AlI3 on Al3Sc(111) (Al/Sc termination) precovered by N,N′-dimethylacetamidinate at 2.5 per nm², 2.03 nm² cell, Me-amd: N,N'-dimethylacetamidinate by rev-vdW-DF2 (remark: an adsorbed state may be short-lived; it may split as it lands) => Bader charge on the adsorbate (net) -1.24 e, work function change upon adsorption, ΔΦ 0.34 eV, upper end of the adsorbate's harmonic vibrational spectrum 289 cm⁻¹
EtOH adsorbed on zinc-blende ZnS(110), with one H2S for each top Zn, a third of them split into SH and H, non-dissociative adsorption, θ = 0.82 nm⁻² by r²SCAN+rVV10 => Bader charge on the adsorbate (net, positive for electron loss) 0.00 e, vacuum energy level shift on adsorption -0.43 eV
SiHCl3 adsorbed on the CO-precovered Si-terminated NiSi2(111) surface (7.8 CO/nm²), supercell area of 1.15 nm² by rev-vdW-DF2 (remark: the surface itself rearranges; the layer rearranges into a lower form than its reference; the layer is metastable) => Bader charge on the adsorbate (net) 0.04 e, work function change upon adsorption, ΔΦ -0.45 eV, upper end of the adsorbate's harmonic vibrational spectrum 2237 cm⁻¹
AlI3 adsorbed on Al-terminated θ-CuAl2(001) precovered with 1.1 iPr-amd per nm², 1.83 nm² cell, iPr-amd: N,N'-diisopropylacetamidinate by rev-vdW-DF2 (remark: the surface itself rearranges) => Bader charge on the adsorbate (net) -1.16 e, work function change upon adsorption, ΔΦ 0.75 eV, upper end of the adsorbate's harmonic vibrational spectrum 319 cm⁻¹
SiF4 adsorbed on amorphous HfO2 with 6.7 F per nm², coverage 0.84 per nm², intact by r²SCAN+rVV10 (remark: one small patch, and a learned potential made the glass; the surface is metastable, as it has a lower form; a bond of the surface opens) => Bader charge on the adsorbate (net, positive for electron loss) 0.00 e, vacuum energy level shift on adsorption 0.61 eV
CCCCC on Al/Co-terminated CoAl(110) with 3.3 preadsorbed I atoms/nm², supercell area of 0.91 nm² by rev-vdW-DF2 => Bader charge on the adsorbate (net) -2.61 e, work function change upon adsorption, ΔΦ 0.13 eV, upper end of the adsorbate's harmonic vibrational spectrum 1754 cm⁻¹
O-precovered Ru(0001) (13.8 O per nm²) with adsorbed HF, supercell area of 1.02 nm² by rev-vdW-DF2 => Bader charge on the adsorbate (net) -0.02 e, work function change upon adsorption, ΔΦ 0.37 eV, upper end of the adsorbate's harmonic vibrational spectrum 3677 cm⁻¹
RhCl adsorbed on Si-terminated MnP-type RhSi(011) (axes b < a < c) precovered with 15.2 Si per nm², 1.58 nm² cell by rev-vdW-DF2 (remark: the surface itself rearranges) => Bader charge on the adsorbate (net) -1.51 e, work function change upon adsorption, ΔΦ 0.13 eV, upper end of the adsorbate's harmonic vibrational spectrum 284 cm⁻¹
HCl on Al/Rh-terminated RhAl(110) with 7.9 preadsorbed P atoms/nm², supercell area of 1.01 nm² by rev-vdW-DF2 (remark: the layer has a lower arrangement that the search missed; the search may have missed a lower arrangement of the layer) => Bader charge on the adsorbate (net) -0.09 e, work function change upon adsorption, ΔΦ 0.07 eV, upper end of the adsorbate's harmonic vibrational spectrum 2203 cm⁻¹
HNMe2 adsorbed on Ge(110), with one H on each top Ge atom, non-dissociative adsorption, θ = 0.74 nm⁻² by r²SCAN+rVV10 => Bader charge on the adsorbate (net, positive for electron loss) 0.01 e, vacuum energy level shift on adsorption -0.36 eV
RuCp2 adsorbed on α-quartz SiO2(0001) with 9.7 F per nm², non-dissociative adsorption, θ = 0.70 nm⁻² by r²SCAN+rVV10 => Bader charge on the adsorbate (net, positive for electron loss) 0.03 e, vacuum energy level shift on adsorption -0.09 eV
adsorbed SiH3SiHSiH3 on the mixed Co/Si-terminated (100) surface of CoSi with an ethylcyclopentadienyl (EtCp) precoverage of 1.9 per nm², supercell area of 1.56 nm² by rev-vdW-DF2 => Bader charge on the adsorbate (net) -0.06 e, work function change upon adsorption, ΔΦ 0.20 eV, upper end of the adsorbate's harmonic vibrational spectrum 2124 cm⁻¹
Zr(CH3C(CH2)CH3)Cl3 adsorbed on Al-terminated D023-ZrAl3(110) by rev-vdW-DF2 => Bader charge on the adsorbate (net) -2.16 e, work-function difference between the surface with and without the adsorbate, one adsorbate per 1.47 nm² 0.03 eV, upper end of the adsorbate's harmonic vibrational spectrum 2996 cm⁻¹
Pt(CH3)2(CO)2/PtSi(011) (b < a < c setting, Si-terminated) with 5.7 I/nm² preadsorbed, supercell area of 1.58 nm² by rev-vdW-DF2 (remark: the surface itself rearranges) => Bader charge on the adsorbate (net) -0.04 e, work function change upon adsorption, ΔΦ 0.03 eV, upper end of the adsorbate's harmonic vibrational spectrum 3045 cm⁻¹
RhO(CH2CHCH2) adsorbed on Rh(100) by rev-vdW-DF2 => Bader charge on the adsorbate (net) -0.71 e, work-function difference between the surface with and without the adsorbate, one adsorbate per 1.16 nm² -0.59 eV, upper end of the adsorbate's harmonic vibrational spectrum 3023 cm⁻¹
MoO2Cl2 adsorbed on Cu(100) with 0.5 ML Cl in fourfold hollow sites, c(2×2), non-dissociative adsorption, θ = 0.99 nm⁻² by r²SCAN+rVV10 => Bader charge on the adsorbate (net, positive for electron loss) -0.02 e, adsorption-induced work function change 0.19 eV
acetylacetone (enol) adsorbed on GaN(0001), with H on three in four of the top Ga atoms, non-dissociative adsorption, θ = 0.95 nm⁻² by r²SCAN+rVV10 (remark: the slab has an unscreened polarization field; at best metastable, as a reacted form is lower in r2SCAN+rVV10; a bond of the surface opens) => Bader charge on the adsorbate (net, positive for electron loss) 0.01 e, vacuum energy level shift on adsorption -2.00 eV
acetic acid adsorbed on fluorinated wurtzite ZnO(0001), with 5.6 bridging F per nm², non-dissociative adsorption, θ = 0.92 nm⁻² by r²SCAN+rVV10 (remark: the slab has an unscreened polarization field; at best metastable, as a reacted form is lower in r2SCAN+rVV10) => Bader charge on the adsorbate (net, positive for electron loss) 0.04 e, vacuum energy level shift on adsorption -0.75 eV
Hf(NMe2)4 adsorbed on β-Si3N4(0001) with 6.0 Cl and 6.0 NH per nm², coverage 0.67 per nm², intact by r²SCAN+rVV10 => Bader charge on the adsorbate (net, positive for electron loss) 0.01 e, vacuum energy level shift on adsorption -0.04 eV
SiHCl3 adsorbed at 3.4 acac nm⁻² precoverage on the Si-terminated CoSi2(111) surface, 1.49 nm² cell, acac: acetylacetonate by rev-vdW-DF2 (remark: the layer rearranges into a lower form than its reference; the layer has a lower arrangement that the search missed) => Bader charge on the adsorbate (net) 0.00 e, work function change upon adsorption, ΔΦ -0.12 eV, upper end of the adsorbate's harmonic vibrational spectrum 2232 cm⁻¹
Ni(iPr-dad)2 adsorbed on Ni/Si-terminated NiSi(111) precovered with 3.9 Cl per nm², 1.54 nm² cell, iPr-dad: 1,4-diisopropyl-1,4-diazabutadiene by rev-vdW-DF2 (remark: includes a transfer of charge that depends on the cell, and is probably overstated; the search may have missed a lower arrangement of the layer) => Bader charge on the adsorbate (net) 0.54 e, work function change upon adsorption, ΔΦ -1.70 eV, upper end of the adsorbate's harmonic vibrational spectrum 3100 cm⁻¹
Cu(CH3C(CH2)CH3) adsorbed on Al/Cu-terminated η2-CuAl(001) (axes b < c < a) by rev-vdW-DF2 => Bader charge on the adsorbate (net) -0.52 e, work-function difference between the surface with and without the adsorbate, one adsorbate per 1.23 nm² -0.35 eV, upper end of the adsorbate's harmonic vibrational spectrum 3105 cm⁻¹
HI adsorbed on Si-terminated NbSi2(10-12) precovered with 5.2 I per nm², supercell area of 1.53 nm² by rev-vdW-DF2 => Bader charge on the adsorbate (net) 0.00 e, work function change upon adsorption, ΔΦ -0.06 eV, upper end of the adsorbate's harmonic vibrational spectrum 1518 cm⁻¹
CHNH2/Mo5Si3(110) (Si-terminated) by rev-vdW-DF2 => Bader charge on the adsorbate (net) -1.20 e, work-function difference between the surface with and without the adsorbate, one adsorbate per 1.01 nm² -0.78 eV, upper end of the adsorbate's harmonic vibrational spectrum 3381 cm⁻¹